formula  case  functional  remark  uncorrected energy cost of removing oxygen from the stoichiometric interface, with O2 at 0 K as reference [eV per O removed]
a shorted capacitor of polar (Pca21) ZrO2 (111) between Ru(0001) electrodes  6 cation planes thick, hcp Ru strained to fit the film, abrupt single-domain model, polarization counted from cubic fluorite, with 1/2 O removed for each outermost cation at its top interface, polarized toward the top interface  LDA on r2SCAN+rVV10 geometries  not checked against measurements; includes any change in the interface's reconstruction  3.91
shorted FeCAP made of (001)-oriented Pca21 Hf0.5Zr0.5O2 and (111)-oriented, nitrogen-terminated TiN electrodes  8 cation planes thick, ordered alloy, rock-salt TiN strained to fit the film, abrupt single-domain model, polarization counted from cubic fluorite, with 1/2 O removed for each outermost cation at its top interface, polarized toward the top interface  LDA on r2SCAN+rVV10 geometries  not checked against measurements; an electrode reconstructed; an electrode reconstructed in the reference capacitor; includes any change in the interface's reconstruction  2.25